Formula, Space group, Case, Theory, Remark, Result
Co2Al5, "P63/mmc, #194", Se interstitial (Se_{i}), r2SCAN meta-GGA, -, E_b of one added Se atom -3.06 eV; V(host + one Se atom) − V(host) 22.8 Å3; change in total magnetic moment of the cell on adding one Se atom 0.00 μB
Ge2SbTe4, "C2/m, #12", Se interstitial (Se_{i}), r²SCAN+rVV10, with the framework broken, E_b of one added Se atom -0.56 eV
Cs2Sr3Cl8, "C2/m, #12", Se interstitial (Se_{i}), r²SCAN+rVV10, -, E_b of one added Se atom -1.45 eV; V(host + one Se atom) − V(host) 8.3 Å3; change in total magnetic moment of the cell on adding one Se atom 0.00 μB
Ti3Se, "Cmcm, #63", Se interstitial (Se_{i}), r2SCAN meta-GGA, -, E_b of one added Se atom 0.06 eV; V(host + one Se atom) − V(host) 22.5 Å3; change in total magnetic moment of the cell on adding one Se atom 0.00 μB
Hf2MoC3, "P-3m1, #164", Se interstitial (Se_{i}), r2SCAN meta-GGA, "with one C atom pushed out of its site, with the framework broken", E_b of one added Se atom -3.42 eV
LaMg6Ga2, "P4/mmm, #123", Se interstitial (Se_{i}), r2SCAN meta-GGA, -, E_b of one added Se atom 1.04 eV; V(host + one Se atom) − V(host) 29.5 Å3; change in total magnetic moment of the cell on adding one Se atom 0.00 μB
Pd16B3, C2/c, interstitial Se, r2SCAN meta-GGA, -, E_b of one added Se atom -1.53 eV; V(host + one Se atom) − V(host) 25.0 Å3; change in total magnetic moment of the cell on adding one Se atom 0.00 μB
Zr2TiC2, C2/m, interstitial Se, r2SCAN meta-GGA, "with one C atom pushed out of its site, with the framework broken", E_b of one added Se atom 1.14 eV
Ba5Ga6O14, "Cmc21, #36", Se interstitial (Se_{i}), r2SCAN meta-GGA, for that concentration alone, E_b of one added Se atom -1.76 eV
cubic perovskite SrTaO3, Pm-3m, interstitial Se, r2SCAN meta-GGA, -, E_b of one added Se atom -1.22 eV; V(host + one Se atom) − V(host) 6.7 Å3; change in total magnetic moment of the cell on adding one Se atom 0.00 μB